compound	space group	system	method	remark	result
clean Ru(0001) surface	-	Ru atom (bonded to 5 C, and to 4 Ru of the surface) of intact adsorbed (benzene)(1,3-cyclohexadiene)ruthenium, adsorption density 0.99 nm⁻²	r2SCAN on r2SCAN+rVV10 geometries	partly dissociated, with a bond stretched by over 18%	atoms-in-molecules (AIM) charge on Ru in the ground state 0.37 e; Bader charge on Ru in the core-hole state, including the charge of the hole 0.03 e; Bader electrons gained by the adsorbate upon core-hole creation (overestimates the charge transfer) 1.08
Ta4N5	I4/m	interstitial Ru	r2SCAN	-	Ru Bader charge 0.87 e; μ(Ru) 0 μ_B; relaxation volume 5.6 Å3; shortest ruthenium-nitrogen distance 2.18 Å